Calculated properties

Crystal; Space group; Case; Theory; Remark; Theoretical min. direct gap [eV]
AgIrS2; R-3m; on the lattice of NaIrS2; HSE06; -; 1.528
Li2Al2SeTe3; P3m1; on the lattice of In2Al2SeTe3; r²SCAN+rVV10; doubtful: the gap is so narrow that the bands may be crossed or inverted; 0.311
NaLi2BiBr6; R-3; +2.25% biaxial strain in the (0001) plane; HSE06; -; 4.264
Sr2CdO3; Imm2; -; HSE06; -; 3.273
Na3Ag2AuF6; C2/m; +1.6% biaxial strain in the (001) plane; rev-vdW-DF2; -; 2.019
GaIn2AlN4; Cmmm; on the lattice of ScIn2AlN4; HSE06; -; 1.442
GaAl2As2Sb; I-4m2; at 1.5 GPa; RS-DDH; -; 1.615
cubic perovskite SrSiO3; -; -2.4% uniaxial strain along [110], other dimensions held; HSE06; -; 5.594
HfSn2S2Se4; P3m1; -; SCAN+rVV10; -; 1.262
ScGaAlN3; I4mm; +4.5% biaxial strain in the (110) plane, other dimensions held; r2SCAN; -; 1.337
KAgZrF6; P312; -; HSE06; -; 5.455
Ti2Rh2SbAs; P-4m2; -; MGGAC; -; 0.952